First-principles data

FeGa12Ru3 [Amm2], (001) in-plane biaxial strain of +3.6% | HSE06 | longest distance from Ru to its first shell of neighbours 2.968 Å | strain normal to the (001) plane -1.859 %
ordered Mg0.2Zn0.8Te [I-4m2] | HSE06 (remark: without LO-TO splitting) | top optical phonon 296 cm⁻¹
TiZr2 [I4/mmm] | r2SCAN+SOC | calculated band gap 0.0 eV
InOTi3 [Pm-3m] | HSE06 | density of states within about 0.4 eV of the Fermi level 0.532 states/eV per atom | spin polarisation near the Fermi level 26.00 % | largest spin moment on one atom 0.814 μB